Calculated properties

polar Pca2₁ phase of ZrO₂ with 12.5 cat.% Gd and 12.5 cat.% Ta, 0 GPa, Zr₂₄Gd₄Ta₄O₆₄ quasirandom supercell, single configuration, single domain, 1-axis on the long axis, 3-axis on the polarization vector as defined from cubic fluorite by r2SCAN (remark: not checked against measurements) → stiffness tensor element c44 78 GPa, stiffness tensor element c55 65 GPa, stiffness tensor element c66 108 GPa
clean GaAs(110), reaction Zn (adatom) + Ga (top layer) → Zn (top layer) + Ga (adatom) (an adatom's exchange into the top layer), 1.35 nm² cell by transition-state theory on ωB97M-V//r2SCAN+rVV10 (remark: not checked against measurements) → log10 of k in 1/s for the activated step at a temperature of 400 °C 4.4, log10 of k in 1/s for the activated step at a temperature of 550 °C 6.0, log10 of k in 1/s for the activated step at a temperature of 700 °C 7.0